formula; system; functional; solute-to-nearest-Ru distance for the Sn solute [Å]; net atomic charge of the Sn solute (Bader) [e]; site volume of the Sn solute from Voronoi tessellation [Å^3]
Sn atom at the [1-100]-axis symmetric tilt grain boundary on the (11-24) plane of hcp Ru; most favorable segregation site, 1 solute per 0.65 nm²; DFT-r2SCAN; 2.79; 0.53; 16.7